Computed values

| crystal | system | theory | remark | NQCC C_Q for ¹⁷O [MHz] | asymmetry parameter η of the electric field gradient tensor |
|---|---|---|---|---|---|
| amorphous InGaZnO4 (cooled at 3 K/ps) | O atom (bonded to 2 In and 1 Ga; 2.43 Å from the defect) at an O vacancy (charge +2; the missing O was bonded to 2 In and 1 Zn; nearest metals In at 2.2 Å, Zn at 2.5 Å, Ga at 2.9 Å, In at 3.4 Å and Zn at 3.5 Å) | r²SCAN | such values missed their lab check; a learned potential made the glass | 4.50 | 0.59 |